Calculated properties

formula	symmetry	system	functional	remark	result
amorphous In2O3	-	O atom (neighbours In at 2.04 Å (which has 5 O), In at 2.06 Å (6 O), In at 2.07 Å (5 O); 2.57 Å from the defect) at an O vacancy holding one H (charge +1; as H on metal; the missing O was bonded to 4 In; nearest metals In at 2.1 Å, In at 2.1 Å, In at 2.4 Å, In at 2.5 Å and In at 3.5 Å)	HSE06 on r²SCAN geometries	such values missed their lab check; a learned potential made the glass	quadrupole coupling C_Q of ¹⁷O 5.96 MHz; field-gradient asymmetry η 0.27
amorphous indium zinc oxide with an atomic In:Zn ratio of 5:1	-	In atom (bonded to 6 O; 3.77 Å from the defect) (the lower in coupling of 2 such) at an O vacancy holding two H (charge 0; as two H on metals; the missing O was bonded to 2 In and 1 Zn; nearest metals Zn at 2.0 Å, In at 2.2 Å, In at 2.5 Å, Zn at 2.7 Å and In at 3.5 Å)	HSE06 on r²SCAN geometries	such values missed their lab check, which had only other elements; a learned potential made the glass; includes a lasting rearrangement of the glass	quadrupole coupling C_Q of ¹¹⁵In -253 MHz
clean W(100)	-	one impact of a neutral 25 eV He atom, incident along the normal, on a line that passes 1.21 Å from W at the top and 1.58 Å from W at the top, slab at 0 K, depths below the host's highest atom, negative above it	r²SCAN molecular dynamics	one trajectory, not a mean	distance from the projectile to its nearest atom (at 12.8 fs) 1.37 Å; distance from the projectile to its nearest atom (at 15.2 fs) 1.41 Å; distance from the projectile to its nearest atom (at 54.7 fs) 1.49 Å; distance from the projectile to its nearest atom (at 69.3 fs) 1.09 Å; distance from the projectile to its nearest atom (at 106.1 fs) 1.62 Å; distance from the projectile to its nearest atom (at 210.7 fs) 1.55 Å
splitting of Rh(CH<sub>2</sub>CHCH<sub>2</sub>)<sub>2</sub>* into co-products Rh(CH<sub>2</sub>CHCH<sub>2</sub>)* and CH<sub>2</sub>CHCH<sub>2</sub>* on the (100) face of rhodium	-	-	RPBE//rev-vdW-DF2	-	activation barrier from the adsorbed reactant 0.25 eV
β-gallium(III) oxide	-	aluminum-tin pair (Al<sub>Ga</sub>–Sn<sub>Ga</sub>), charge +1, on the Ga site with 6 O at 1.94 to 2.07 Å, atom: Sn with 6 O at 2.01 to 2.11 Å, part of the defect	DFT-r2SCAN	-	Bader charge of Sn (ground state) 2.55 e
α-quartz SiO<sub>2</sub>(0001) slab with 9.7 F nm⁻² on the surface	-	etch step (*O)2SiF2 + F(g) → (*O)SiF3 + *O• (F• breaking the Si-O back bond, from the Si side), 1.44 nm² cell	transition-state theory on HSE06-D3(BJ)//r²SCAN+rVV10	this method missed its lab check on barriers; semilocal DFT tends to lower or remove radicals' barriers	log10 of the rate of crossing the barrier in s⁻¹ (from the gas at 1 Torr, per free site, 25 °C) -5.7; log10 of the rate of crossing the barrier in s⁻¹ (from the gas at 1 Torr, per free site, 250 °C) -1.7; log10 of the rate of crossing the barrier in s⁻¹ (from the gas at 1 Torr, per free site, 600 °C) 0.6
the reaction MoH2Cp2* + H* → MoH2(Cp)* + CpH* on Mo(110) precovered with 11.4 H per nm²	-	1.75 nm² cell	harmonic transition-state theory on RPBE//rev-vdW-DF2	an adsorbate's ring lies on the surface, and has nearly left its metal; an adsorbed state may be short-lived; the barrier may be far too high, as the path may not begin at the reactant's lowest pose; the barrier may be too low, as DFT didn't follow the whole path; DFT didn't follow the whole path; may be too fast, as any rise to the separated fragments isn't counted	log10 of the forward rate constant in s⁻¹ (200 °C, per site at unit coverages) -7.2; log10 of the forward rate constant in s⁻¹ (300 °C, per site at unit coverages) -3.6; log10 of the forward rate constant in s⁻¹ (400 °C, per site at unit coverages) -1.1
Cu (copper)	Fm-3m	yttrium diffusion via vacancies, on Cu's site, paired with a vacancy of Cu	optB86b-vdW on r²SCAN geometries	not checked against measurements	migration barrier (in all three dimensions) 0.77 eV; solute-vacancy binding energy (positive if they attract) 0.65 eV
splitting of CHCHCCHC* into co-products CHCCHC* and CH* on the (100) face of iridium	-	-	rev-vdW-DF2	not checked against measurements	reaction energy (each species adsorbed separately) -0.40 eV
baddeleyite (zirconium dioxide)	-	yttrium on the zirconium site (Y<sub>Zr</sub>), charge 0, spin 1/2, about C1 symmetry, nucleus: O with 3 Zr at 2.05 to 2.16 Å, 2.7 Å from the atom with the most spin	r²SCAN on HSE06 geometries	a lower, rearranged state exists; in a test radical the isotropic part was over 25% off the all-electron value	isotropic ¹⁷O hyperfine coupling a -5.40 MHz; axial ¹⁷O hyperfine coupling b (A∥ = a + 2b) -7.28 MHz
Sb-doped diamond (Fd-3m) with [Sb] = 2.8×10²¹ cm⁻³ (1.56 at.% on C sites)	-	periodic array of neutral dopants, at the undoped r2SCAN lattice, no spin-orbit coupling	LAK on r²SCAN geometries	not checked against measurements	calculated band gap of the undoped host 4.748 eV
amorphous In-Ga-Zn oxide (In:Ga:Zn = 2:1:3)	-	Zn atom (bonded to 5 O; 3.72 Å from the defect) at interstitial H (charge -1; as H on metal; nearest metals Zn at 1.9 Å, In at 1.9 Å, Zn at 2.1 Å, Zn at 2.2 Å and In at 3.4 Å)	DFT-r2SCAN	not checked against measurements; a learned potential made the glass; usually not the lowest form at this charge; includes a lasting rearrangement of the glass; without the cell's charged background, about 0.2 eV higher per unit of positive charge; with the core hole its sign may differ	initial-state Zn 1s binding-energy shift (relative to its element's mean in the defect-free film) -0.01 eV; initial-state Zn 1s binding-energy shift (relative to the same atom without the defect) 0.07 eV
clean Si(100) surface with the p(2×2) buckled-dimer reconstruction	-	one impact of a neutral 25 eV Xe atom, incident along the normal, aimed at a point 0.1 Å from the highest Si atom, on a line that passes 0.10 Å from Si at the top and 1.82 Å from Si 1.4 Å below the top, slab at 0 K, depths below the host's highest atom, negative above it	r²SCAN molecular dynamics	one trajectory, not a mean	gain in potential energy (at 551.4 fs) 9.63 eV; gain in potential energy (at 593.4 fs) 8.79 eV
gas-phase dissociation Ge(dmae)2 → Ge(dmae) + dmae	-	dmae: 2-dimethylaminoethoxo	ωB97M-V//ωB97X-D3(BJ)	not checked against measurements	bond dissociation energy at 0 K 4.14 eV
N on O's site near the interface of amorphous HfO2 on amorphous InGaZn4O7	-	1.7 Å into the amorphous HfO2 from interface 2, at a site bonded to 3 Hf	TASK	one site in one model; a metastable level in HSE06; includes a wider rearrangement of the stack; not converged with the cell's size; its depth differs with its charge; the same calculation in HSE06 missed its lab check	transition level above valence band of amorphous InGaZn4O7 (+3/+2) 0.80 eV; transition level above valence band of amorphous InGaZn4O7 (+2/+1) 1.09 eV
reaction Hf(N(CH3)2)3(NH)* → Hf(HN(CH3)2)(N(CH3)2)2N* on Hf/N-terminated HfN(100)	-	-	optB88-vdW//rev-vdW-DF2	this method puts whole depositions too far uphill	reaction energy (each species adsorbed separately) 0.76 eV